Calculated properties

ordered Mg6ZnIn1.5Ga0.5 in P-6, +1% biaxial strain parallel to (10-10); AM05; DOS within ~0.4 eV of EF: 0.396 states/eV per atom
La4OsRhFe2Si8 in Cm, +0.5% biaxial strain parallel to (001); r2SCAN; DOS within ~0.4 eV of EF: 0.463 states/eV per atom; strain energy per atom: 0.676 meV/atom; mean biaxial stress (tension positive): 1.219 GPa
nickel aluminum phosphide Ni12AlP3 in P4/mmm; HSE06; DOS within ~0.4 eV of EF: 0.399 states/eV per atom
lanthanum copper oxide La4CuO7 in C2/m, at 20 GPa; vdW-DF3-opt2; DOS within ~0.4 eV of EF: 0.057 states/eV per atom
PdNi intermetallic in Cmcm, FM state; LDA; DOS within ~0.4 eV of EF: 1.646 states/eV per atom; spin polarization P close to the Fermi level: -58.37 %; largest atomic spin magnetic moment: 0.820 μ_B
cobalt ruthenium nickel silicide Co3RuNi4Si4 in P-1; PBEsol (remark: doubtful: the cells may be in different spin or electronic states, so their differences needn't come from the stated change); DOS within ~0.4 eV of EF: 0.780 states/eV per atom
NiPdCu4Zn6 intermetallic in I4/mmm; HISS; DOS within ~0.4 eV of EF: 0.247 states/eV per atom
TiNbPt14 intermetallic in P-1; HSE12s; DOS within ~0.4 eV of EF: 0.589 states/eV per atom
Ti2Nb4Ni9 intermetallic in Cm; r2SCAN; DOS within ~0.4 eV of EF: 0.902 states/eV per atom
VAu6Ni intermetallic in P4/mmm; vdW-DF2; DOS within ~0.4 eV of EF: 1.251 states/eV per atom; largest atomic spin magnetic moment: 2.578 μ_B
manganese carbide Mn5C3 in I4/mcm, at the lattice parameters of Mn5B3; r2SCAN; DOS within ~0.4 eV of EF: 0.525 states/eV per atom; spin polarization P close to the Fermi level: 48.41 %; νH: 0.298; longitudinal sound velocity vl (polycrystalline): 6.449 km/s; isotropic aggregate VS: 3.461 km/s; Debye temperature from elastic constants: 550.7 K
FeCdGa5 intermetallic in Ama2, at the lattice parameters of FeAl5Cd; PBEsol; DOS within ~0.4 eV of EF: 0.396 states/eV per atom